Co5B2 (cobalt boride) [C2/c] by HSE06 → computed energy gap 0.00 eV
C9H9ClO3 [P21], at 1.5 GPa by rVV10 → computed energy gap 2.75 eV
MgAu2CoC (magnesium gold cobalt carbide) [P4/mmm] by LDA → computed energy gap 0.00 eV
intermetallic La3Hg3Bi4 [I-43d] by PBEsol → computed energy gap 0.00 eV
CdSnBr6 (cadmium tin bromide) [P-3] by r2SCAN → computed energy gap 1.00 eV
Ag2MnCl4 (silver manganese chloride) [I-4] by sX-LDA → computed energy gap 3.67 eV
ordered MoS0.5Se1.5 [P21/m] by HSE06+D3 → computed energy gap 1.42 eV
C5H4N2O3Se2 [P-1] by PBEsol+D3 → computed energy gap 2.24 eV
Be2GeSiAs4 [I-4] by SCAN → computed energy gap 0.85 eV
Na2PtS2 (sodium platinum sulfide) [Immm], +1.6% uniaxial strain along [010], other dimensions held by HSE06 → computed energy gap 1.82 eV
intermetallic ZrAu4 [I4/m] by HSE06 → computed energy gap 0.00 eV
sodium lanthanum titanate (NaLaTi2O6) [P4/mmm], at 10 GPa by LDA → computed energy gap 1.93 eV